| Crystal | Space group | System | Functional | Remark | Result |
|---|---|---|---|---|---|
| CsMg4N2As | P4/mmm | - | PET-MAD-S 1.6 (machine-learned potential) | - | lowest ω_opt(Γ) (< 0 if imaginary) 23.07 cm^-1 |
| In1 O6 V2 | C2/m | - | r2SCAN | - | min. In–1NN distance 2.156 Å; maximum first-shell In–neighbour separation r_max 2.218 Å |
| LuAuTe2 | R-3m | - | PET-MAD-S 1.6 (machine-learned potential) | - | atomic volume 27.2 Å³/atom |
| Al6 Mn1 Sn2 | P-62m | - | r²SCAN+rVV10 | - | atomic volume 18.3 Å³/atom |
| scheelite-type PbWO4 | I41/a | - | LDA | - | reciprocal of the direction-averaged inverse hole effective mass 1.512 m₀ |
| C6H6IP | P21/m | - | PET-MAD-S 1.6+D3(BJ) (machine-learned potential) | without LO-TO splitting | top zone-centre optical mode 3169 cm^-1 |
| Na3TaSe4 | I-42m | - | MACE-MPA-0 (machine-learned potential) | without LO-TO splitting | top zone-centre optical mode 261 cm^-1 |
| HfTaTi2O8 | C2/m | +1.5% biaxial strain in the (001) plane | HSE06 | - | maximum local spin moment 0.462 μB |
| Ge1 Mg2 O6 Si1 | C2/m | - | MACE-MPA-0 (machine-learned potential) | - | Hill-averaged shear modulus GH 78.31 GPa; aggregate Young's modulus Y (VRH) 205.7 GPa; ν_VRH 0.313; longitudinal sound velocity vl (polycrystalline) 7.940 km s⁻¹; transverse wave speed cT in a polycrystalline solid 4.142 km s⁻¹; Debye characteristic temperature from elastic data 665.2 K |
| Ba1 Cd3 Mg2 | P4/mmm | - | AM05 | - | DOS within ~0.2 eV of EF 0.480 states/eV per atom |
| Pt1 Re2 Se2 Te4 | P-6m2 | - | HSE06 | - | net magnetic moment μ 0.25 μB per atom |
| SrCrF4 | I4/mcm | spins ferromagnetic | PBEsol+U | - | maximum local spin moment 3.778 μB |
| RbKCu2C4 | P-4m2 | - | LDA | - | electron effective mass m* 0.44 m₀ |
| TiRh2Al5 | Cm | +1.6% uniaxial strain along [001], other dimensions held | HSE03+SOC | - | DOS within ~0.2 eV of EF 0.409 states/eV per atom |
| As1 Cl6 In1 Pb1 | P312 | - | SevenNet-0 (machine-learned potential) | - | lowest ω_opt(Γ) (< 0 if imaginary) -128.3 cm^-1 |
| B1 Ta2 | I4/mcm | +1.5% equibiaxial strain in (001) | PET-OMAD-S (machine-learned potential) | - | E(ε) − E(0) 7.703 meV per atom; average in-plane normal stress (+ tensile, − compressive) 6.111 GPa |